CGe₃Si₄ (P3m1) / GFN1-xTB (tight binding) (remark: doubtful: the cell and its end members may not have kept one structure) / energy of mixing from SiC and SiGe in the P63mc structure: 171.2 meV/atom
C₃GeSi₄ (P3m1) / r2SCAN meta-GGA (remark: doubtful: it includes the strain energy of another functional's geometry) / energy of mixing from SiC and SiGe in the P63mc structure: 291.2 meV/atom